Simulation summary

When an ordered monolayer of the amine C8H19N (R-NH2 → RNH2*, R = octyl) on bare Ta(110) (3.72 molecules per nm², 2 per cell) is calculated with rev-vdW-DF2, the no. of gauche bonds in tails is 0 per cell, the number of adsorbate–surface bonds averaged over the molecules is 1 per molecule and the bond length ⟨r(N_mol–Ta_surf)⟩ is 2.33 Å.
We ran HSE06 on r2SCAN geometries on a Zn atom (bonded to 4 O at 1.92 to 2.07 Å) (the lower in coupling of 2 such) in a-InZnO (In:Zn = 1:2) (non-defective cell, melt-quench realization 4) (remark: such values missed their lab check; a learned potential made the glass) and found that its ⁶⁷Zn NMR quadrupolar coupling parameter C_Q is -23.4 MHz.
We ran PBEsol ΔSCF on r2SCAN+rVV10 geometries on a Cl atom (in Cl2Si; bonded to Si; one of 2 alike) of the adsorbed product of the step SiCl3* → SiCl2* + Cl* (earlier: Si2Cl6 dissociates at its bond to SiCl3; SiCl3 = trichlorosilyl) on ZrO₂(1̄11) (monoclinic, clean surface) (at a coverage of 0.75/nm²) (remark: not checked against measurements; the product may have lower forms) and found that its Cl 2p3/2 BE shift (reference: Cl attached to Si in Si₂Cl₆ vapor) is -1.98 eV.
When an O atom (bonded to 2 In and 2 Zn; 3.38 Å from the defect) at an O vacancy (charge 0; the missing O was bonded to 2 In and 2 Zn; nearest metals Zn at 1.6 Å, In at 1.9 Å, In at 2.4 Å, Zn at 2.6 Å and Ga at 3.3 Å) in amorphous indium gallium zinc oxide with an atomic ratio of In:Ga:Zn = 1:1:2 is calculated with r2SCAN (remark: not checked against measurements; a learned potential made the glass; with the core hole its sign may differ), the initial-state chemical shift of the O 1s binding energy from its mean in the defect-free film is -0.12 eV and the O 1s BE shift (initial state only, same atom, defective minus pristine) is -0.07 eV.
We ran DLPNO-CCSD(T)/CBS//B3LYP-D4 plus ωB97M-V/SMD solvation on Si-H cleavage in SiH₂(NH₂)-H + OH⁻ (aq) (model cluster of hydrogen-rich nitride or polysilazane) (associative alternative to the lowest reaction path identified, at 1 M etchant with 3 more explicit waters) (remark: this method missed its lab check) and found that its free energy of activation ΔG_act (25 °C, max. rise from reactants or any prior minimum) is 71.3 kJ/mol.
We ran HSE06 on r2SCAN+rVV10 geometries on (Sc, Mo) co-doped monoclinic HfO₂ (P21/c) with 12.5% Sc and 6.25% Mo on the cation sites (fully relaxed, single Hf₂₆Sc₄Mo₂O₆₄ SQS) (remark: not checked against measurements) and found that its energy of the highest filled state with respect to the polar Pca2_1 phase's, with the anions as the alignment reference is 0.05 eV and its ΔE_CBM vs polar Pca21 phase (anion alignment) is -0.01 eV.
When the step running along [011̄] that results from misorientation towards (111) on the (211) surface of W (space group #229) (1 ML high, unreconstructed) is calculated with LDA on rescaled PBEsol geometries (remark: the same calculation in r2SCAN+rVV10 missed its lab check; not converged with the slab's thickness or the k-mesh; depends on the convention for the terraces' area, here their perpendicular projection), the ratio of this step's formation energy per unit length to that of the step along [1̄11] is 1.30 and the isolated-step energy per unit length (extrapolated from terrace widths of 6.4 to 14.6 Å) is 99.9 meV/Å.
When a Zr–Si defect pair (Zr_La–Si_La) in A-type La₂O₃ (charge +2, C1 but nearly Cs symmetry, local vibrational mode: the 3rd highest of 4 found about its light atoms, mainly a stretch of O-Si) is calculated with r2SCAN (remark: its lab check passed, but had no case like this), the change in harmonic wavenumber when the defect's silicon-28 atom is replaced by silicon-30 is -4.9 1/cm and the ¹⁶O → ¹⁸O isotope shift of the harmonic frequency for an O atom 1.67 Å from the defect Si atom is -28.3 1/cm.
When Li on Al's site next to Ti on Al's site in wurtzite AlN (space group P63mc) (charge +1, spin 1, about C1 symmetry, nucleus: Al with 4 N at 1.86 to 1.89 Å, 1.89 Å from the atom with the most spin) is calculated with r2SCAN on HSE06 geometries (remark: the ground state is unsure), the N↑ − N↓ in the atom's Voronoi cell is -0.004 electrons.
We ran PBE0-D3(BJ)//ωB97X-D3(BJ) on gaseous NiCl2(tmeda)⁺ (quartet, cation of: dichloro(tetramethylethylenediamine)nickel) (remark: a ground state's spin is unsure) and found that its ΔE_elec (doublet − quartet) is 0.20 eV.
We ran r2SCAN on In2O3 (Ia-3) with Re on 3.12% of the In sites (9.5×10²⁰ cm⁻³) (periodic array of neutral dopants, site beside 6 O, at the undoped r2SCAN lattice, lowest competing form, moved to the site beside 6 O, site symmetry 2) (remark: not checked against measurements) and found that its energy relative to the preferred form with site symmetry -3 is 0.42 eV, its mean nearest-neighbour distance of rhenium is 2.062 Å, its smallest first-neighbour distance around rhenium is 2.039 Å, its longest Re nearest-neighbor bond length is 2.083 Å, its shift of Re away from its nominal lattice site is 0.04 Å and its supercell magnetic moment per dopant atom is 3 μB.
We ran TASK on interstitial H near the Al₂O₃/As-terminated GaAs(001) interface (8.8 Å into the GaAs from interface 1, the upper As-terminated (001) face of GaAs against Al2O3, bonded to 1 As + 1 Ga at charge +1, bonded to 1 Ga at charge -1) (remark: one site in one model; shallow levels aren't counted) and found that its stable charge state q at E_F = E_V (GaAs) is 1 e and its most stable defect charge when the Fermi energy is at the bottom of the GaAs conduction band is -1 e.